DFT results

1. Ge monovacancy in the vicinity of the Si$_{0.75}$Ge$_{0.25}$(001)/SiO$_2$ interface with Si$_{0.75}$Ge$_{0.25}$ epitaxially strained to Si, z = 4.7 Å into Si$_{0.75}$Ge$_{0.25}$, with z = 0 at interface 2, site surrounded by 1 Ge and 3 Si nearest neighbours: HISS (remark: one site in one model; one charge is only metastable; the same calculation in HSE06 missed its lab check) (+2/+1) charge transition level above the VBM of Si$_{0.75}$Ge$_{0.25}$ -0.32 eV